Calculated properties

OSiMe3- and OH-terminated amorphous SiO<sub>2</sub> (2.1 and 2.1 per nm², respectively), C atom (in C2H4O; bonded to 3 H and C) of reacted MeCHO (turned into C3H7O (with CH3 from the slab, on Si)), 0.69 nm⁻² coverage / r²SCAN on r²SCAN+rVV10 geometries (remark: one small patch, and a learned potential made the glass; the surface is metastable, as it has a lower form; other products may be lower) / ground-state Bader charge of C: 0.05 e / q<sub>Bader</sub>(C) with the core hole (hole charge included): -1.10 e / screening electrons gained by the adsorbate with the core hole (Bader count, which overstates charge transfer): 0.23